Calculated properties

We ran HSE06 ΔSCF on r2SCAN+rVV10 geometries on a C atom (in C2H6Al; bonded to 3 H and Al; one of 2 alike) of the adsorbed product of the step O-SiMe3* + Al2Me6 → O-Al2Me5* + SiMe4 (earlier: SiMe3(NMe2) binds at O-H and loses NMe2 as HNMe2) on silanol-terminated SiO2 (α-cristobalite, (101) face) with 4.9 single ≡Si–OH sites per nm² (coverage 0.61 per nm²) (remark: its lab check passed, but had no case like this; the product may have lower forms) and found that its C 1s binding energy (referenced to the vacuum level of the adsorbate-free surface, calibrated to one measured line) is 288.98 eV.